Calculated properties

amorphous In-Ga-Zn oxide (In:Ga:Zn = 1:3:6), Ga atom (bonded to 4 O and 1 H; to 4 O without the defect; 1.92 Å from the defect) at interstitial H (charge -1; as H on metal; nearest metals Zn at 1.7 Å, Ga at 1.9 Å, Zn at 2.1 Å, Ga at 2.4 Å and Zn at 2.9 Å) by LAK on r²SCAN geometries (remark: such values missed their lab check; a learned potential made the glass; usually not the lowest form at this charge) → ⁷¹Ga quadrupolar coupling constant C_Q -14.7 MHz
Ir (Fm-3m), Cu-O pair (Cu on Ir's site and O off-centre on a vacant Ir site), 108-site supercell by r2SCAN → distance between the copper and oxygen atoms in the most energetically favorable arrangement found 1.92 angstrom
In1 P1, Si_P defect, charge 0, spin 1/2, about Cs symmetry, nucleus: In with 3 P at 2.55 to 2.59 Å and 1 Si at 2.56 Å, 2.56 Å from the atom with the most spin, mean of 2 alike by PBEsol on HSE06 geometries (remark: sensitive to the k-mesh; the isotropic part lacks core polarization) → A_iso(¹¹⁵In) -18.7 MHz, axial hyperfine parameter b for indium-115 (with A∥ = a + 2b) 6.04 MHz
monoclinic HfO2, W_Hf-Mg_Hf complex, charge -2, spin 1, about C1 symmetry by DD-PBE0 on HSE06 geometries → total spin population on the Hf atoms 0.07 electrons, total spin population on the Mg atoms 0.00 electrons, total spin population on the O atoms 0.44 electrons, total spin population on the W atoms 1.49 electrons
Al1 N1, Va_Al-Mg_Al complex, charge 0, spin 1, about Cs symmetry by r²SCAN on HSE06 geometries (remark: the ground state is unsure; may be spin-contaminated) → total spin population on the Al atoms 0.01 electrons, total spin population on the Mg atoms 0.00 electrons, total spin population on the N atoms 1.99 electrons
wurtzite Al0.75Sc0.25N with Si on 2.08% of the cation sites and C on 2.08% of the anion sites, stress-free, one quasi-random Al35Sc12SiCN47 cell, uniform polarization reversal through the layered hexagonal structure by PBEsol (remark: not checked against measurements) → polarization reversal barrier 97.0 meV per formula unit, ΔE between final and initial polarization states, E_final − E_initial, with dopants kept on their original sites 17.2 meV per formula unit, c-axis spontaneous polarization, half the polarization change on switching 116.3 μC/cm2
a-In–Ga–Zn–O with cation ratio In:Ga:Zn = 3:2:1, Ga atom (bonded to 5 O; 3.36 Å from the defect) at interstitial H (charge -1; as H on metal; nearest metals In at 1.8 Å, In at 1.9 Å, Ga at 2.9 Å, Ga at 3.0 Å and Ga at 3.1 Å) by LAK on r²SCAN geometries (remark: such values missed their lab check; a learned potential made the glass; usually not the lowest form at this charge; includes a lasting rearrangement of the glass) → ⁷¹Ga quadrupolar coupling constant C_Q 5.1 MHz
an antiparallel bilayer of MgCl2 midway between AbC AcB and AbC BaC stacking, sites lettered from the bottom, anions in capitals by optB86b-vdW (remark: not checked against measurements) → ΔE vs. AbC AcB stacking 9.91 meV per unit cell, vertical separation between the closest atomic planes of neighboring layers 3.184 angstrom